amorphous InGaZnO4 of low density (5.24 g/cm³), In atom (neighbours O at 2.05, 2.07, 2.17, 2.19, 2.34 and 2.42 Å; nearest metal Zn at 3.02 Å), defect-free, quenched sample 5 by r²SCAN (remark: not checked against measurements; a learned potential made the glass) => initial-state In 1s binding-energy shift (relative to its element's mean in the defect-free film) 0.17 eV